{"compound": "SnSi3Ge4", "space_group": "Amm2", "method": "MACE-MPA-0 (machine-learned potential)", "remark": "doubtful: the cell and its end members may not have kept one structure", "mixing energy relative to SnGe and SiGe in the Fmmm structure [meV per atom]": 31.86}